DFT results

Task: estimate the harmonic transition-state theory on RPBE//rev-vdW-DF2 result for the reaction MoF5* → MoF4* + F* on Mo(110) precovered with 23.2 B per nm² (1.12 nm² cell) (remark: the saddle has no imaginary mode on a rigid slab).
Answer: log10 of the reaction probability per gas-surface collision at 300 °C -0.1

Q: What does harmonic transition-state theory on RPBE//rev-vdW-DF2 give for the dissociation of adsorbed AlH(CH3)2 into adsorbed AlH(CH3) and CH3 on mixed Al/Sc-terminated Al3Sc(111) precovered with 16.4 aluminum atoms per nm² (surface cell area 1.16 nm²) (remark: the surface itself rearranges; counts from the reactant's rearranged layer)?
A: The log10 of the reaction probability per gas-surface collision at 300 °C is -1.4.

Q: What does harmonic transition-state theory on optB88-vdW//rev-vdW-DF2 give for surface dissociation of HI* to H* + I* on Rh(111) precovered by iodine (6.0 atoms nm⁻²) (surface cell area 1.01 nm²) (remark: the same calculation in rev-vdW-DF2 missed its lab check on clean surfaces' barriers; any barrier to entering the layer is left out; the saddle is mainly another motion than the bond's breaking)?
A: The log10(reaction probability per collision from the gas) at 300 °C, site blocking by the layer ignored is 0.0.

Task: estimate the harmonic transition-state theory on optB88-vdW//rev-vdW-DF2 result for the reaction Cu(acac)2* → Cu(CH3C(O)CHC(CH2)O)(acac)* + H* on Al-terminated θ-CuAl2(001) (acac: acetylacetonate) (remark: the same calculation in rev-vdW-DF2 missed its lab check on barriers; it probably has a faster way to split).
Answer: log10 of the reaction probability per gas-surface collision at 300 °C 0.0

Q: What does harmonic transition-state theory on optB88-vdW//rev-vdW-DF2 give for HCOOH* → HCOO* + H* on Ir(111) precovered with 11.6 F/nm² (surface cell area 1.03 nm²) (remark: the same calculation in rev-vdW-DF2 missed its lab check on clean surfaces' barriers; the barrier may be too high, as the path starts above the reactants' lowest state; any barrier to entering the layer is left out)?
A: The log10(reaction probability per collision from the gas) at 300 °C, site blocking by the layer ignored is 0.0.

Task: estimate the harmonic transition-state theory on optB88-vdW//rev-vdW-DF2 result for the reaction CO2* → CO* + O* on Al/Ni-terminated NiAl(110) precovered with 4.3 CO per nm² (surface cell area 0.94 nm²) (remark: the same calculation in rev-vdW-DF2 missed its lab check on clean surfaces' barriers; any barrier to entering the layer is left out; the saddle is mainly another motion than the bond's breaking).
Answer: log10(reaction probability per collision from the gas) at 300 °C, site blocking by the layer ignored -0.9

Q: What does harmonic transition-state theory on r2SCAN+rVV10//rev-vdW-DF2 give for the reaction Ru(PhEt)(chd)* → Ru(cyclo[CH2CHCHCHCHCH])(PhEt)* + H* on Ru(0001) precovered with 3.8 NH per nm² (1.59 nm² cell, PhEt: ethylbenzene, chd: 1,3-cyclohexadiene) (remark: the same calculation in rev-vdW-DF2 missed its lab check on clean surfaces' barriers; any barrier to entering the layer is left out; may be too fast, as any rise to the separated fragments isn't counted)?
A: The log10(reaction probability per collision from the gas) at 300 °C, site blocking by the layer ignored is -0.1.

Task: estimate the harmonic transition-state theory on r2SCAN+rVV10//rev-vdW-DF2 result for the reaction HN(CH3)2* → N(CH3)2* + H* on Si-terminated tetragonal MoSi2(112) precovered with 2.4 N(CH3)2 per nm² (surface cell area 1.24 nm²) (remark: the same calculation in rev-vdW-DF2 missed its lab check on clean surfaces' barriers; any barrier to entering the layer is left out).
Answer: log10(reaction probability per collision from the gas) at 300 °C, site blocking by the layer ignored -1.0